RPBE run on orthorhombic CoNiRu(010) in Imm2, thickness t = 8.8 Å finished: work function = 4.87 eV
LDA run on hexagonal AlBNP in P-6m2, substitutional C on the N site, site fraction 1/12 finished: net spin moment of the cell = 1 μB, largest spin moment on one atom = 0.465 μB
MACE-MPA-0 (machine-learned potential) run on TiSiN2O in Cc, (010) surface, 8.7 Å film finished: surface energy = 1.25 J/m2
PBEsol run on tetragonal InGa2P2Sb(100) in I-4m2, thickness t = 8.2 Å finished: ionization potential = 4.70 eV
PBEsol run on Mo3Ni in Pm-3m, (111) surface, 4.4 Å film finished: mean distance to the nearest neighbour = 2.545 Å, distance between the film's outermost nuclei = 2.143 Å, shortest distance between two atoms = 2.535 Å
PBE run on rhombohedral ZnHgSTe(11-20) in R3m, thickness t = 4.3 Å finished: electron affinity = 3.90 eV
PET-MAD-S 1.6 (machine-learned potential) run on rhombohedral ZnInAlS4 in R3m finished: lowest optical phonon at the zone centre (negative if imaginary) = 57.86 cm⁻¹
LDA run on rhombohedral Ga2PSb(11-20) in R3m, thickness t = 8.1 Å finished: electron affinity = 4.26 eV
PBEsol run on trigonal MgCd3Zn4O8 in P3m1 finished: hole mass (harmonic mean over directions) = 0.304 m_e, energy of mixing from CdZnO2 and MgZnO2 in the P3m1 structure = -0.772 meV/atom
PBE run on trigonal CaAl2Ge2 in P-3m1 finished: density of states within about 0.4 eV of the Fermi level = 0.123 states/eV per atom
r2SCAN run on HfO2 in P42/nmc (remark: doubtful: it includes the strain energy of another functional's geometry) finished: formation energy = -3.88 eV/atom [lab value: HfO2 (phase not stated): formation enthalpy -273.6 kcal/mol, or -3.955 eV/atom (298.15 K, combustion calorimetry)]
PBE+D3(BJ) run on tetragonal LaOI in P4/nmm, ultrathin sheet, 1 monolayer finished: mean distance to the nearest neighbour = 2.755 Å, height between the outermost atoms = 6.208 Å, lattice constant a = 4.131 Å
PBEsol run on rhombohedral CdZnO2 in R3m finished: lattice constant a = 3.354 Å, lattice constant c = 16.96 Å, density = 6.322 g/cm³, mean distance to the nearest neighbour = 2.013 Å, shortest distance between two atoms = 1.935 Å
PET-OMat-S (machine-learned potential) run on Al5P2As2Sb in Imm2, (010) surface, 4.0 Å film finished: surface energy = 0.57 J/m2
PBE+D3(BJ) run on rhombohedral CdGeBr6 in R3 finished: calculated band gap = 1.29 eV
PBEsol run on AlAs(110), thickness t = 8.0 Å finished: ionization potential = 5.40 eV [lab value: AlAs (F-43m): ionisation energy 6 eV]
PET-OMat-S (machine-learned potential) run on hexagonal NbCo3 in P63/mmc finished: formation energy = -0.17 eV/atom [lab value: NbCo3 (phase not stated): formation enthalpy -14.1 kcal/mol (298 K)]
PBEsol run on monoclinic Sb4Se3Te3(010) in C2/m, thickness t = 4.1 Å finished: electron affinity = 3.58 eV
LDA run on monoclinic TaSnS2Se2 in Pm, ultrathin sheet, 2-layer stack finished: work function = 5.71 eV
PBE run on MgScIn5HfO12 in C2 finished: formation energy = -2.06 eV/atom
PBE run on trigonal GaAlNAs(11-20) in P3m1, thickness t = 3.6 Å finished: ionization potential = 5.32 eV
LDA run on rock salt ThS (remark: doubtful) finished: mean Fermi velocity = 5.425 10⁵ m/s
PBEsol run on fluorite-type SrCl2 in Fm-3m, substitutional Br on the Cl site, site fraction 1/16 (remark: doubtful: it includes the strain energy of another functional's geometry) finished: substitution energy = 0.50 eV
PBE run on NiSi, (100) surface slab, approx. thickness 10 Å, Al instead of the outermost Si finished: work function = 4.13 eV
PET-MAD-S 1.6+D3(BJ) (machine-learned potential) run on rhombohedral GaAl4P4As in R3m finished: lowest optical phonon at the zone centre (negative if imaginary) = 58.08 cm⁻¹
LDA run on layered LiTiO2(11-20), thickness t = 5.8 Å finished: density of states within about 0.2 eV of the Fermi level = 0.351 states/eV per atom
PW91 run on theta-Al2O3 (remark: doubtful: it includes the strain energy of another functional's geometry) finished: formation energy = -3.12 eV/atom [lab value: Al2O3 (α-corundum, R-3c): formation enthalpy -1675.3 kJ/mol (298 K)]
r2SCAN+rVV10 run on monoclinic SbPO4 in P21/m, ultrathin sheet, 1 monolayer finished: electron effective mass = 2.15 m_e
r2SCAN+SOC run on monoclinic YAl2N3(100) in P21/m, thickness t = 5.6 Å finished: work function = 2.92 eV
PET-OMat-S (machine-learned potential) run on GaBP2 in P3m1, (11-20) surface, 5.2 Å film finished: surface energy = 0.60 J/m2
LDA run on trigonal Zr4Al2CN in P-3m1, neutral Zr monovacancy (next to 3 C), 32-atom supercell finished: density of states within about 0.4 eV of the Fermi level = 0.510 states/eV per atom
LDA run on rhombohedral InGaAsSb in R3m finished: volume = 27.8 Å³/atom